Simulation summary

an extra N atom in amorphous WN, in one cell, at the highest saddle of the easiest endless path, with nearby atoms N 1.75, W 1.86, W 1.93 Å away by DFT (r2SCAN) (remark: a learned potential made the glass) => AIM charge of N -0.82 e, N partial volume (approx.) 5.1 Å³, largest displacement of any host atom (here W) 0.36 Å
clean TiN(100) surface, N atom (bonded to 2 C and Hf) of intact adsorbed Hf(NMe2)4, adsorbed at a surface density of 0.86 × 10¹⁴ per cm² by r²SCAN on r²SCAN+rVV10 geometries (remark: the hole is probably overscreened in this small cell; a charge-transfer final state, so the main line may lie higher) => Bader atomic charge q(N) in the core-hole final state, hole charge counted -1.19 e, adsorbate Bader electron gain in the core-hole state (overstates charge transfer) 0.73
β-Si3N4(0001) with 6.0 NH2 and 6.0 NH per nm², N atom (in C10H24MoN3; bonded to C and Mo; one of 2 alike) of the adsorbed product of the step N-H* + Mo(NtBu)2(NMe2)2 → N-Mo(NtBu)2(NMe2)* + HNMe2, coverage 0.67 per nm² by r²SCAN on r²SCAN+rVV10 geometries (remark: the product may have lower forms) => Bader charge on N in the ground state -1.19 e, Bader atomic charge q(N) in the core-hole final state, hole charge counted -1.10 e, adsorbate Bader electron gain in the core-hole state (overstates charge transfer) 0.22
monoclinic HfO₂(-111) hydroxylated to 2.3 bridged and 2.3 terminal OH groups/nm², N atom (bonded to 2 C and Zr, and to Hf of the surface; one of 2 alike) of intact adsorbed Zr(NMe2)4, adsorbed at a surface density of 0.76 × 10¹⁴ per cm² by r²SCAN on r²SCAN+rVV10 geometries (remark: at best metastable, as a reacted form is lower) => Bader charge on N in the ground state -1.27 e, Bader atomic charge q(N) in the core-hole final state, hole charge counted -1.20 e, adsorbate Bader electron gain in the core-hole state (overstates charge transfer) 0.21, initial-state N 1s CLS range over like atoms (max − min) 0.06 eV
excess nitrogen atom in a-Ti₄₂Si₈N₅₀, strongest binding site in one cell, Ti neighbor distances 2.00/2.02/2.05/2.12 Å by DFT (r2SCAN) (remark: a most stable site has a host atom moved to another place, and a lower one may have been missed; a learned potential made the glass) => AIM charge of N -1.55 e, N partial volume (approx.) 1.7 Å³, change in the cell's magnetic moment on adding N -0.86 μB, largest displacement of any host atom (here N) 2.95 Å
wurtzite AlN (space group P63mc), B on Al's site next to interstitial H, charge -1 by DFT (r2SCAN) => Bader charge of one N atom 3.5 Å from the defect center -2.31 e, Bader charge of one N atom 3.8 Å from the defect center -2.40 e, q_Bader(Al) averaged over 3 atoms 4.3 Å from the defect center 2.40 e, q_Bader(N) averaged over 2 atoms 5.6 Å from the defect center -2.40 e
adsorbate-free Ir(111), N atom (bonded to 3 F, and to Ir of the surface) of intact adsorbed NF3, adsorbed at a surface density of 0.98 × 10¹⁴ per cm² by r²SCAN on r²SCAN+rVV10 geometries (remark: at best metastable, as a reacted form is lower) => Bader charge on N in the ground state 0.73 e, Bader atomic charge q(N) in the core-hole final state, hole charge counted 0.31 e, adsorbate Bader electron gain in the core-hole state (overstates charge transfer) 1.03
p(2×2) asymmetric-dimer reconstruction of clean Si(100), N atom (bonded to 2 C and Sn; N-C 1.45 Å, N-Sn 2.04 Å) of intact adsorbed Sn(NMe2)4, adsorbed at a surface density of 0.85 × 10¹⁴ per cm² by r²SCAN on r²SCAN+rVV10 geometries (remark: at best metastable, as a reacted form is lower) => Bader charge on N in the ground state -1.31 e, Bader atomic charge q(N) in the core-hole final state, hole charge counted -1.21 e, adsorbate Bader electron gain in the core-hole state (overstates charge transfer) 0.26
amorphous SiO2 with 4.1 OH per nm², N atom (in C4H12N2Sn; bonded to 2 C and Sn; accepting an H bond from O) of the adsorbed product of the step O-H* + O-Sn(NMe2)3* → (O)2Sn(NMe2)2* + HNMe2 (earlier: Sn(NMe2)4 binds at O-H and loses NMe2 as HNMe2), coverage 0.69 per nm² by r²SCAN on r²SCAN+rVV10 geometries (remark: one small patch, and a learned potential made the glass; the surface is metastable, as it has a lower form; the product may have lower forms) => Bader charge on N in the ground state -1.23 e, Bader atomic charge q(N) in the core-hole final state, hole charge counted -1.16 e, adsorbate Bader electron gain in the core-hole state (overstates charge transfer) 0.19
Si₂N₂O (space group #36), fluorine-for-oxygen substitution (FO), defect charge of -1 by DFT (r2SCAN) => Bader charge of one N atom 3.6 Å from the defect center -2.31 e, Bader charge of one Si atom 3.8 Å from the defect center 3.12 e, q_Bader(Si) averaged over 2 atoms 3.9 Å from the defect center 3.12 e
bare RuAl(110), N atom (in C8H24N4Ta; bonded to 2 C and Ta; N-C 1.45 Å, N-Ta 2.04 Å) of reacted Ta(NMe2)5 (split into C8H24N4Ta (on Al and Ru), C2H5N (on Al and Ru) and H (on Ru)), coverage 1.00 per nm² by r²SCAN on r²SCAN+rVV10 geometries (remark: other products may be lower) => Bader charge on N in the ground state -1.27 e
GaN, vacancy-boron pair (VN–BGa), charge +1, atom: N with 1 B at 1.53 Å and 3 Ga at 2.03 to 2.04 Å, 1.5 Å from the defect by DFT (r2SCAN) (remark: the vacancy's electrons may be shared out unevenly) => ground-state Bader charge of N -1.83 e, Δq_Bader(N) relative to the pristine bulk -0.22 e
zinc blende BN, nitrogen-on-boron antisite defect (NB), defect charge of 0 by DFT (r2SCAN) => Bader charge of one N atom 0.0 Å from the defect center -0.13 e, q_Bader(N) averaged over 3 atoms 1.4 Å from the defect center -1.44 e, Bader charge of one N atom 2.3 Å from the defect center -2.19 e, q_Bader(B) averaged over 3 atoms 2.3 Å from the defect center 2.20 e, q_Bader(B) averaged over 6 atoms 2.6 Å from the defect center 2.19 e, q_Bader(N) averaged over 2 atoms 2.6 Å from the defect center -2.19 e
bare Ru(0001), N atom (in NH2; bonded to 2 H, and to 2 Ru of the surface) of the adsorbed product of the step NH3 → NH2* + H* (NH3 dissociates at a bond to H), coverage 0.99 per nm² by r²SCAN on r²SCAN+rVV10 geometries (remark: the product may have lower forms) => Bader charge on N in the ground state -1.16 e, Bader atomic charge q(N) in the core-hole final state, hole charge counted -1.25 e, adsorbate Bader electron gain in the core-hole state (overstates charge transfer) 0.62
adsorbate-free Al(111), N atom (bonded to 2 C and Si, and to Al of the surface) of intact adsorbed SiMe3(NMe2), adsorbed at a surface density of 0.91 × 10¹⁴ per cm² by r²SCAN on r²SCAN+rVV10 geometries (remark: the hole is probably overscreened in this small cell) => Bader atomic charge q(N) in the core-hole final state, hole charge counted -1.36 e, adsorbate Bader electron gain in the core-hole state (overstates charge transfer) 0.33
bare, unpassivated (001) surface of the C54 polymorph of TiSi₂, N atom (bonded to H and 2 Si) of intact adsorbed SiMe3(NHSiMe3), adsorbed at a surface density of 0.64 × 10¹⁴ per cm² by r²SCAN on r²SCAN+rVV10 geometries (remark: the thin slab distorts; the surface is metastable, as it has a lower form; a bond of the surface opens; the hole is probably overscreened in this small cell) => Bader atomic charge q(N) in the core-hole final state, hole charge counted -1.59 e, adsorbate Bader electron gain in the core-hole state (overstates charge transfer) 0.34
clean NiAl(110) surface, N atom (bonded to 3 C and Al) of intact adsorbed AlH3(NMe3), adsorbed at a surface density of 1.08 × 10¹⁴ per cm² by r²SCAN on r²SCAN+rVV10 geometries => Bader charge on N in the ground state -1.28 e
adsorbate-free W(110), N atom (in C8H24N4Ta; bonded to 2 C and Ta, and to W of the surface; one of 3 alike) of reacted Ta(NMe2)5 (split into C8H24N4Ta (on W) and C2H6N (on W)), adsorbed at a surface density of 0.88 × 10¹⁴ per cm² by r²SCAN on r²SCAN+rVV10 geometries (remark: other products may be lower) => Bader charge on N in the ground state -1.23 e, Bader atomic charge q(N) in the core-hole final state, hole charge counted -1.18 e, adsorbate Bader electron gain in the core-hole state (overstates charge transfer) 0.72, initial-state N 1s CLS range over like atoms (max − min) 0.44 eV
uncovered (111) face of CoSi₂ with a terminal silicon–cobalt–silicon trilayer, N atom (bonded to 2 C and Si, and to Si of the surface; one of 2 alike) of intact adsorbed SiMe2(NMe2)2, adsorbed at a surface density of 0.91 × 10¹⁴ per cm² by r²SCAN on r²SCAN+rVV10 geometries => Bader charge on N in the ground state -1.56 e, Bader atomic charge q(N) in the core-hole final state, hole charge counted -1.36 e, adsorbate Bader electron gain in the core-hole state (overstates charge transfer) 0.40
an extra N atom in amorphous W2N, in one cell, at the most stable site, with nearby atoms W 2.09, W 2.09, W 2.09, W 2.14, W 2.19 Å away by DFT (r2SCAN) (remark: a learned potential made the glass) => AIM charge of N -1.51 e, N partial volume (approx.) 4.9 Å³, largest displacement of any host atom (here W) 0.84 Å
4H-SiC (space group P63mc), F on C's site next to N on C's site, 4H polytype, charge 0, on the C site with 4 Si at 1.89 Å and the C site with 4 Si at 1.88 to 1.90 Å, atom: N with 3 Si at 1.74 to 1.80 Å and 1 F at 2.25 Å, part of the defect by DFT (r2SCAN) => ground-state Bader charge of N -2.27 e
bare, unpassivated NiSi(010) (space group No. 62, Pnma setting, b shortest), N atom (in C6H18N3Si; bonded to 2 C and Si; N-C 1.47 to 1.48 Å, N-Si 1.79 Å) of reacted SiH(NMe2)3 (split into C6H18N3Si (on Si) and H (on Ni)), adsorbed at a surface density of 0.89 × 10¹⁴ per cm² by r²SCAN on r²SCAN+rVV10 geometries (remark: the thin slab distorts; the surface is metastable, as it has a lower form; other products may be lower) => Bader charge on N in the ground state -1.48 e, Bader atomic charge q(N) in the core-hole final state, hole charge counted -1.31 e, adsorbate Bader electron gain in the core-hole state (overstates charge transfer) 0.62
bare Mo(110), N atom (in H3N2; bonded to 2 H and N, and to Mo of the surface) of the adsorbed product of the step N2H4 → NHNH2* + H* (N2H4 dissociates at a bond to H), coverage 0.89 per nm² by r²SCAN on r²SCAN+rVV10 geometries (remark: the product may have lower forms) => Bader charge on N in the ground state -0.85 e, Bader atomic charge q(N) in the core-hole final state, hole charge counted -1.04 e, adsorbate Bader electron gain in the core-hole state (overstates charge transfer) 0.59
amorphous InGaZnO₄ bearing 6.9 OH groups per square nanometer, N atom (bonded to 2 C and Si) of intact adsorbed SiH(NMe2)3, adsorbed at a surface density of 0.86 × 10¹⁴ per cm² by r²SCAN on r²SCAN+rVV10 geometries (remark: one small patch, and a learned potential made the glass; the surface is metastable, as it has a lower form; at best metastable, as a reacted form is lower) => Bader charge on N in the ground state -1.49 e, Bader atomic charge q(N) in the core-hole final state, hole charge counted -1.31 e, adsorbate Bader electron gain in the core-hole state (overstates charge transfer) 0.12
gaseous methylhydrazine (MeNHNH2), N atom (bonded to 2 H and N), single molecule in vacuum by r²SCAN on r²SCAN+rVV10 geometries => Bader charge on N in the ground state -0.78 e, Bader atomic charge q(N) in the core-hole final state, hole charge counted -0.89 e